DFT results

crystal; symmetry; system; functional; result
ZrMnNi6; P4/mmm; -; PBEsol; lowest optical phonon at the zone centre (negative if imaginary) 136.7 cm⁻¹
KSbF4; C2; -; SevenNet-0 (machine-learned potential); lowest optical phonon at the zone centre (negative if imaginary) 36.81 cm⁻¹
C20H14N2S6; P2_1/c; under 1.5 GPa; HSE06+D3(BJ); lowest optical phonon at the zone centre (negative if imaginary) 38.12 cm⁻¹
MoRu5Si4; P4/mmm; -; MACE-MPA-0 (machine-learned potential); lowest optical phonon at the zone centre (negative if imaginary) 64.55 cm⁻¹
PbBi2HfO6; R3; -; MACE-MPA-0+D3(BJ) (machine-learned potential); lowest optical phonon at the zone centre (negative if imaginary) 67.54 cm⁻¹
Ge3Sn2SeTe4; Imm2; -; PET-MAD-S 1.6 (machine-learned potential); lowest optical phonon at the zone centre (negative if imaginary) -111.3 cm⁻¹
Hg3S2Se; P-4m2; -; MACE-MPA-0 (machine-learned potential); lowest optical phonon at the zone centre (negative if imaginary) 12.32 cm⁻¹
MgSc2SiS6; R-3; -; PBEsol; lowest optical phonon at the zone centre (negative if imaginary) 116.5 cm⁻¹
VCrIr10; Imm2; -; PET-OMat-S (machine-learned potential); lowest optical phonon at the zone centre (negative if imaginary) 105.2 cm⁻¹
CoPtAgAl3; I4/mmm; -; PET-OMat-S (machine-learned potential); lowest optical phonon at the zone centre (negative if imaginary) 60.18 cm⁻¹
CuCoAl2; P4/mmm; -; WC; lowest optical phonon at the zone centre (negative if imaginary) 105.6 cm⁻¹
Mg2Pt2Ga3; C2/m; -; PET-OMat-S (machine-learned potential); lowest optical phonon at the zone centre (negative if imaginary) 67.77 cm⁻¹
YIn2Ga2Sb5; Immm; -; MACE-MPA-0 (machine-learned potential); lowest optical phonon at the zone centre (negative if imaginary) -49.41 cm⁻¹
Ba2GeS3; C2/c; -; SevenNet-l3i5 (machine-learned potential); lowest optical phonon at the zone centre (negative if imaginary) -100.8 cm⁻¹
VMo2C2; R-3m; -; SevenNet-l3i5 (machine-learned potential); lowest optical phonon at the zone centre (negative if imaginary) 104.4 cm⁻¹
Ca6SiGe5; C2; -; SevenNet-l3i5 (machine-learned potential); lowest optical phonon at the zone centre (negative if imaginary) 73.20 cm⁻¹
Y2AsSb; P3m1; -; MACE-MPA-0 (machine-learned potential); lowest optical phonon at the zone centre (negative if imaginary) 61.63 cm⁻¹
YAuO2; P6_3/mmc; -3% [11-20] uniaxial strain; PBEsol; "lowest optical phonon at the zone centre (negative if imaginary) 25.38 cm⁻¹; mean electronic relative permittivity 5.803; long-wavelength refractive index (mean over directions) 2.409"
ZrGe3; Cmcm; -; PET-MAD-S 1.6 (machine-learned potential); lowest optical phonon at the zone centre (negative if imaginary) 55.51 cm⁻¹
BaSrIn2P2; P-3m1; -; MACE-MPA-0 (machine-learned potential); lowest optical phonon at the zone centre (negative if imaginary) 48.00 cm⁻¹
Y2HfTaZn12; P-6m2; -; MACE-MPA-0 (machine-learned potential); lowest optical phonon at the zone centre (negative if imaginary) 51.24 cm⁻¹
Co4SnGe; Pmc2_1; -; PET-OMat-S (machine-learned potential); lowest optical phonon at the zone centre (negative if imaginary) 82.33 cm⁻¹
In3Ga2Sb5; I-4m2; -; PBEsol; lowest optical phonon at the zone centre (negative if imaginary) 32.89 cm⁻¹
Ni2NbGe2; I4/mmm; -; HSE06; lowest optical phonon at the zone centre (negative if imaginary) 121.6 cm⁻¹